Computed values

Within r2SCAN + SOC, holes in Ba2SnS4 (P21/c) is found to have a thermopower at 600 K for a doping level of 1e+18 cm⁻³ of 722 μV K⁻¹, a thermopower at 600 K for a doping level of 1e+19 cm⁻³ of 524 μV K⁻¹, a thermopower at 600 K for a doping level of 1e+20 cm⁻³ of 325 μV K⁻¹ and a thermopower at 600 K for a doping level of 1e+21 cm⁻³ of 118 μV K⁻¹.
Within HSE06 + SOC, holes in Sr3In(BO3)3 (R-3) (remark: The holes are so heavy that they may hop rather than move in bands, which the calculation assumes) is found to have a thermopower at 600 K for a doping level of 1e+18 cm⁻³ of 846 μV K⁻¹, a thermopower at 600 K for a doping level of 1e+19 cm⁻³ of 647 μV K⁻¹, a thermopower at 600 K for a doping level of 1e+20 cm⁻³ of 449 μV K⁻¹ and a thermopower at 600 K for a doping level of 1e+21 cm⁻³ of 247 μV K⁻¹.
P-type carriers in InAsS$_{4}$ (I$\bar{4}$) was studied in HSE06 + SOC, where its thermopower at 600 K for a doping level of 1e+18 cm⁻³ equals 741 μV K⁻¹, its thermopower at 600 K for a doping level of 1e+19 cm⁻³ equals 543 μV K⁻¹, its thermopower at 600 K for a doping level of 1e+20 cm⁻³ equals 349 μV K⁻¹ and its thermopower at 600 K for a doping level of 1e+21 cm⁻³ equals 179 μV K⁻¹.
Within HSE06 + SOC, electrons in Cs2HgO2 (I4/mmm) is found to have a thermopower at 600 K for a doping level of 1e+18 cm⁻³ of -729 μV K⁻¹, a thermopower at 600 K for a doping level of 1e+19 cm⁻³ of -531 μV K⁻¹, a thermopower at 600 K for a doping level of 1e+20 cm⁻³ of -335 μV K⁻¹ and a thermopower at 600 K for a doping level of 1e+21 cm⁻³ of -158 μV K⁻¹.